r2SCAN gives the point defect v_C^× in monoclinic Y8Rh5C12 (C2/m) (under C-rich conditions, 4i site with fractional coordinates 0.17, 0, 0.35) a unrelaxed formation energy of 2.37 eV and a change of net moment of 0.0 μB.

r2SCAN predicts that the (0001) surface of KLuS2 (R-3m) (ending in half a plane of K over S) (remark: The ionisation energy lies outside the usual range, so it may be wrong) has a surface energy of 0.61 J/m².

HSE06 gives interstitial germanium (Ge_i) diffusion in zinc-blende boron nitride (2+ charge state) (remark: this method missed its lab check) a migration barrier (in all three dimensions) of 4.95 eV.

r2SCAN with HSE06 band edges predicts that the point defect O_Sb in cubic ordered AlSb0.125As0.875 (F-43m) has a unpaired electrons (charge +1) of 0.00, a unpaired electrons (charge 0) of 1 and a unpaired electrons (charge -1) of 0.00.

r2SCAN with HSE06 band edges gives the point defect v_Er in rhombohedral K4Er3ScO8 (R-3m) a unpaired electrons outside 4f shells (charge -2) of 1 and a unpaired electrons outside 4f shells (charge -3) of 0.00.

r2SCAN with HSE06 band edges gives the point defect N_O in tetragonal Ba2ScO3F (I4mm) (2a site, fractional coordinates 0, 0, 0.48, growth limit where the defect forms most readily) a formation energy with Fermi level in mid gap of 1.63 eV.

r2SCAN with HSE06 band edges predicts that the point defect H_i in alpha-neodymium metaborate (remark: 4f levels left out) has a transition level above valence band (+1/-1) of 3.58 eV and a transition level below conduction band (+1/-1) of 3.80 eV.

HSE06 predicts that Y on Zr's site next to a vacancy of O in HfZrO4 (Pc) (an ordered alloy) (remark: shallow levels aren't counted) has a highest stable charge of 2 e and a lowest stable charge of -3 e.

r2SCAN predicts that the Ti_Hf–v_Si complex in tetragonal hafnium orthosilicate (I4_1/amd) (remark: Ti_Hf–v_Si(0) can rearrange into a lower defect; the host may rearrange around Ti_Hf–v_Si(0); Ti_Hf–v_Si can rearrange into a lower defect) has a metastable transition level above valence band (0/-1) of 1.22 eV.

HSE06 gives the (010) surface of Ba4P2O (Cmce) (ending in Ba over P, from the bulk band edges) an electron affinity of 1.77 eV.

r2SCAN with HSE06 band edges predicts that the point defect Mg_i in antifluorite dimagnesium stannide (Δμ at the growth limit of lowest defect ΔH_f) (remark: further charges may be stable) has a formation energy with Fermi level at valence band top (charge +2) of 0.73 eV, a formation energy with Fermi level at valence band top (charge +1) of 0.90 eV and a formation energy with Fermi level at valence band top (charge 0) of 1.09 eV.

r2SCAN+rVV10 gives Sn3Te4 (R-3m) a volume of 31.9 Å³ per atom.